First-principles data

With r2SCAN on HSE06 geometries, we obtain for a Ti–Mg defect pair (Ti_Hf–Mg_Hf) in monoclinic hafnium oxide (P21/c) (defect charge -1, electron spin 1/2, point symmetry ~C1) (remark: this charge is never the stable one) a summed spin population Σρ(Hf) of -0.03 electrons, a summed spin population Σρ(Mg) of 0.00 electrons, a summed spin population Σρ(O) of 1.04 electrons and a summed spin population Σρ(Ti) of 0.00 electrons.